Ag(XeF2)2(PF6) [I4/mcm], p-type carriers; r²SCAN+SOC; Seebeck coefficient α for a doping density of 1e+18/cm³ at 300 K 619 μV/K; Seebeck coefficient α for a doping density of 1e+19/cm³ at 300 K 420 μV/K; Seebeck coefficient α for a doping density of 1e+20/cm³ at 300 K 222 μV/K; Seebeck coefficient α for a doping density of 1e+21/cm³ at 300 K 50 μV/K
Ag2Ga2Se3S [C2], p-type carriers; r²SCAN+SOC (remark: The undoped crystal's own electrons and holes change the coefficient by 10 μV/K or more up to 10¹⁸ per cm³ at 900 K, and the second set's often at heavier doping and lower temperature too. Those values hang on the gap, and on giving electrons and holes the same relaxation time. r2SCAN usually makes a gap too narrow. HSE06 gives these bands a gap of 1.61 eV); Seebeck coefficient α for a doping density of 1e+18/cm³ at 300 K 469 μV/K; Seebeck coefficient α for a doping density of 1e+19/cm³ at 300 K 281 μV/K; Seebeck coefficient α for a doping density of 1e+20/cm³ at 300 K 144 μV/K; Seebeck coefficient α for a doping density of 1e+21/cm³ at 300 K 78 μV/K